* monoclinic Hf6CN5 (P2/m), neutral interstitial O, simulation box of 24 atoms: DFT (LDA) N(E) within ~0.4 eV of E_F 0.204 states/eV per atom
* Zr3Au2In (P4/mmm), W substituting for Zr (next to 4 Au, 4 In and 4 Zr), 1 in 12: HSE03 N(E) within ~0.4 eV of E_F 0.761 states/eV per atom